Fe₄Ni (#87)
functional: MACE-MPA-0 (machine-learned potential)
elastic modulus C44: 119.8 GPa
νH: 0.318
longitudinal sound speed in the polycrystalline material: 5.980 km s⁻¹
aggregate shear-wave velocity VS: 3.088 km s⁻¹
Debye temperature (elastic): 452.5 K

Ga₂NAs(112̄0) slab (#160), film thickness 5.4 Å
functional: PBE
surface energy σ: 0.39 J m-2

B2 RuTi(110) slab (#221), film thickness 8.7 Å
functional: r2SCAN
DOS within ~0.2 eV of EF: 0.635 states/eV per atom

CsCl-type ruthenium monoaluminide
functional: PBEsol
DOS within ~0.4 eV of EF: 0.713 states/eV per atom

HfTiTe4 (P-3m1), neutral H interstitial, 24-atom cell, from the pure elements
functional: LDA
remark: doubtful: it includes the strain energy of another functional's geometry
defect formation enthalpy ΔHf: 0.27 eV

In4Ga2P3As3 (Cm), neutral Ga-on-In antisite (site 4 of 4), 36-atom cell
functional: PBE0@PBE
computed largest spacing between adjacent energy levels near the Fermi level: 1.649 eV
computed HOMO-LUMO energy gap ΔEHL: 1.649 eV

InGaAs₂(112̄0) slab (#156), film thickness 6.3 Å
functional: r2SCAN+D3(BJ)
conduction band minimum below the vacuum level: 4.35 eV

Li2AuP (P63/mmc), Mg substituting for Au, 25% Mg
functional: WC
DOS within ~0.4 eV of EF: 0.141 states/eV per atom

Zr₄CN₃(010) slab (#12), film thickness 4.9 Å
functional: PBE
electron work function: 2.74 eV

Zn2Cd2Se3Te (P3m1), Al substituting for Cd (next to 3 Se and 1 Te), 25% Al
functional: LDA (VWN)
computed HOMO-LUMO energy gap ΔEHL: 0.000 eV

GaAlO₃ (#155)
functional: MACE-MPA-0+D3(BJ) (machine-learned potential)
mean atomic volume: 9.2 Å³/atom

MnFe₂Ge (#166), point defect Vac_{Mn}⁰, supercell of 32 atoms
functional: r2SCAN
DOS within ~0.4 eV of EF: 0.853 states/eV per atom
spin polarization P close to the Fermi level: -32.98 %
total magnetization of the cell: 26.12 μ_B
maximum local spin moment: 3.272 μ_B